Calculated properties

cinnabar-type HgSe ([11-20]–[1-100] shear strain: +1.2%) was studied in r2SCAN+D3(BJ), where its median optical transition energy E_med equals 3.756 eV, its strain energy E_s equals 0.176 meV atom⁻¹ and its shear stress τ equals 0.179 GPa.
Within rVV10, triclinic C4H5N3O2 [P1, no. 1] (pressure: 6 GPa) is found to have a lowest optical-branch frequency at the BZ center (negative for an imaginary mode) of 129.2 1/cm.
Within DFT-LDA, tetragonal TaRuPb2O6 [P4/mmm, no. 123] (pressure: 10 GPa) (remark: doubtful: the smearing may have much effect on the result) is found to have a magnetic moment of 0.0 Bohr magnetons per atom.
Mg6RuS6O2 [I4/mmm] was studied in HSE06 hybrid DFT, where its D_calc equals 3.119 g cm⁻³, its average nearest-neighbor distance equals 2.371 Å, its a equals 7.039 Å, its lattice constant c equals 10.13 Å and its mean Ru-site bond distance (CN = 2) equals 1.971 Å.
Within MACE-MPA-0 (machine-learned potential), rhombohedral ordered Cd0.25Mg0.75Se0.5Te0.5 [R3m, no. 160] is found to have a V/N of 31 A^3/atom.
CsMnBr3 [P63/mmc] (-1% biaxial strain in the (0001) plane) was studied in PBEsol+U (remark: not the ground state; doubtful), where its hole conductivity effective mass (directional harmonic mean) equals 0.888 m₀.
hexagonal InCuHf [P-62m, no. 189] (ε_biax = +0.5% in the (0001) plane) was studied in r2SCAN-L, where its V/N equals 18 A^3/atom.
Within r2SCAN-L, Na2YLaTe4 [P2/m] is found to have a formation energy from the elements of -1.6 eV atom⁻¹.
Within HSE06+BSE, rhombohedral CsIBr6 [R-3, no. 148] is found to have an E_b (lowest direct exciton) of 1.378 eV and a lowest dipole-allowed exciton energy of 1.934 eV.
monoclinic TiGa4O8 [C2/m, no. 12] (pressure: 6 GPa) was studied in PET-OMat-S (machine-learned potential), where its V/N equals 11 A^3/atom.
fcc Ir (ε_biax = -1.5% in the (110) plane) was studied in MEAM (force field), where its strain energy E_s equals 16.07 meV atom⁻¹ and its mean in-plane normal stress in the tension-positive convention equals -12.39 GPa.
Within PET-OMat-S (machine-learned potential), Pt2Al3 [P-3m1] (-1.2% uniaxial strain along [0001]) is found to have a V/N of 16 A^3/atom.